First-principles data

Compound; Symmetry; Functional; Bulk modulus [GPa]
ZnGaAl; P3m1, No. 156; PBEsol; 74
Sc4Zr3NbN8; I4/mmm, No. 139; r²SCAN; 248
Ni6Fe3S8; R3m, No. 160; r²SCAN; 81
Li2PdAu; Fm-3m, No. 225; r²SCAN; 77
TiCuB; Cmcm; r²SCAN; 194
Zr3TiPt2N; Fd-3m, No. 227; r²SCAN; 195
NaLa2AuO6; P2_1/c, No. 14; r²SCAN; 112
CaAl3; R-3m, No. 166; r²SCAN; 64